NaMnAs (P4/nmm) (+2.4% biaxial strain in the (110) plane) was studied in DFT (PBEsol) (remark: doubtful: the gap is so narrow that the bands may be inverted), where its conduction-band effective mass equals 1.87 mₑ.

rhombohedral YGaN2 (R-3m, #166) was studied in r2SCAN meta-GGA, where its conduction-band effective mass equals 0.43 mₑ.

Within DFT (PBEsol), rhombohedral ordered CeCd0.5Hg0.5O3 (R32, #155) (+2.4% biaxial strain in the (11-20) plane) is found to have a conduction-band effective mass of 2.78 mₑ.

orthorhombic HfTi2O6 (C222, #21) was studied in r2SCAN meta-GGA, where its conduction-band effective mass equals 1.32 mₑ.

Within DFT (PBE), Li2ZnTiH8 (P-1) (+3% uniaxial strain along [001]) (remark: doubtful) is found to have a conduction-band effective mass of 1.45 mₑ.

Within DFT (PBEsol), SnGa4Se7 (Pc) (+1% uniaxial strain along [001], other dimensions held) is found to have a conduction-band effective mass of 0.25 mₑ.

trigonal ordered Mg0.5Zn0.5O (P-3m1, #164) (+1.2% uniaxial strain along [11-20]) was studied in DFT-LDA, where its conduction-band effective mass equals 0.29 mₑ.

Within DFT (PBE), a sheet of WMoSe3Te (+1.5% uniaxial strain in its plane, at right angles to a shortest lattice vector, other dimensions held) is found to have a conduction-band effective mass of 0.46 mₑ.